Computed values

## Ca3PdAu3 (space group C2/m)
r²SCAN results
plasma frequency: 3.41 eV
RMS Fermi velocity: 5.84 ×10⁵ m/s
interconnect figure of merit ρλ: 26.9 ×10⁻¹⁶ Ω m²
minimum unscreened plasma frequency: 3.19 eV
max. plasma freq.: 3.61 eV
ρ0λ along the best axis: 24.8 ×10⁻¹⁶ Ω m²

## YRu2SiC (space group Cmcm)
r²SCAN results
ε′(633 nm): 3.4
imaginary part of the relative permittivity at 633 nm: 18

## Ce4NpS10 (space group I4/m)
r²SCAN results
energy above hull (E_hull): 46 meV per atom
atomisation energy per atom: 5.31 eV/atom
theoretical density: 5.30 g/cm³
formation energy E_f calculated with spin–orbit coupling (SOC): -1.991 eV/atom

## K2CuPt2O6 (space group C2/m)
r²SCAN results
ΔEf: -1.0 eV/atom

## Ra2La2Mn4O11 (space group Cmmm)
r2SCAN+U shifted to the HSE06 gap results
refractive index along the a axis at 589 nm: 2.58
nb(589 nm): 2.44
nc(589 nm): 2.62

## Ba2Al3Si2 (space group C2/m)
r²SCAN results
remark: metallic, and in good metals electrons carry most of the heat
B/G ratio: 1.56
speed of sound (longitudinal): 4.88 km/s
transverse acoustic velocity: 2.87 km/s
vm: 3.18 km/s
Debye characteristic temperature: 317 K
theoretical minimum κL: 0.66 W/m·K

## Sr3Sm2UN6 (space group C2/m)
r²SCAN results
remark: 4f levels left out
energy above hull (E_hull): 0.0 meV per atom
theoretical density: 7.31 g/cm³

## CaV2O2F8 (space group C2/m)
r2SCAN+rVV10 results
m* of holes at 13° from the a-axis: 1.9 m₀
hole effective mass mh* at 13° from the (001) normal: 6.7 m₀

## V2Sb (space group I4/mmm)
r²SCAN results
theoretical Eg (with SOC): 0.00 eV

## BaGdNiFeO5 (space group P4mm)
r2SCAN+U results
nickel 3d occupation number per atom: 8.2
normalized first moment of the occupied Ni 3d projected density of states about the VBM: -3.33 eV
iron 3d occupation number per atom: 5.7
normalized first moment of the occupied Fe 3d projected density of states about the VBM: -6.32 eV
oxygen 2p occupation number per atom: 5.1
normalized first moment of the occupied O 2p projected density of states about the VBM: -3.18 eV

## Bi2BrF5 (space group Immm)
r²SCAN results
bismuth 6s occupation number per atom: 1.9
normalized first moment of the occupied Bi 6s projected density of states about the VBM: -8.01 eV
bismuth 6p occupation number per atom: 1.0
normalized first moment of the occupied Bi 6p projected density of states about the VBM: -4.31 eV
bromine 4p occupation number per atom: 5.5
normalized first moment of the occupied Br 4p projected density of states about the VBM: -0.54 eV

## IrTe7Br7 (space group P-1)
r2SCAN+rVV10 results
average Bader charge of Ir: -0.39 e
average Bader charge of Te: 0.49 e
average Bader charge of Br: -0.43 e